Computed values

According to DFT-r2SCAN, LaPd2Ga in R-3m (on the lattice of LaNi2Ga) (remark: without LO-TO splitting) has a highest optical phonon frequency at Γ of 251 cm⁻¹.

At the PET-OMat-S (machine-learned potential) level, Ti2Pb in P63/mmc shows a cell volume per atom of 19 Å3/atom.

At the DFT-r2SCAN level, CaAuAs in P-6m2 (+1.5% uniaxial strain along [1-100]) shows a cell volume per atom of 23 Å3/atom.

According to DFT-r2SCAN, Na2AcYTeS3 in Pm has a low-frequency dielectric constant of 13.